r2SCAN ΔSCF on r2SCAN+rVV10 geometries gives a surface Ti atom (bonded to 5 O, and to Cl of the adsorbate; 0.8 Å below the adsorbate-free surface's top heavy atom) beside reacted SiH2Cl2 (split into ClH2Si (on O and Ti) and Cl (on Ti)) on clean anatase TiO2(101) (areal coverage of 0.86 per square nanometer) (remark: its lab check passed, but had no case like this; its calibration, in a metal, may not carry over; other products may be lower; less sure for a transition metal in a compound) a Ti 2p3/2 BE (vs. E_vac of the adsorbate-free surface, one-point calibration to experiment) of 463.29 eV. RPBE ΔSCF on r2SCAN+rVV10 geometries gives a surface Ti atom (bonded to 5 N, and to S of the adsorbate; 0.4 Å above the adsorbate-free surface's top heavy atom) beside adsorbed atomic S on bare TiN (100) substrate (areal coverage of 0.86 per square nanometer) (remark: its lab check passed, but had no case like this; its calibration, in a metal, may not carry over; a bond of the surface opens) a Ti 2p3/2 binding energy (referenced to the Fermi level, calibrated to one measured line) of 455.12 eV. PBEsol ΔSCF on r2SCAN+rVV10 geometries predicts that a surface Ti atom (bonded to 8 Si, and to Cl and Mo of the adsorbate; level with the adsorbate-free surface's top heavy atom; one of 2 alike) beside intact adsorbed MoCl5 on bare C54-TiSi2(001) (coverage 0.64 per nm²) (remark: its lab check passed, but had no case like this; the thin slab distorts; the surface is metastable, as it has a lower form; its calibration, in a metal, may not carry over; at best metastable, as a reacted form is lower) has a Ti 2p3/2 binding energy (referenced to the Fermi level, calibrated to one measured line) of 453.99 eV.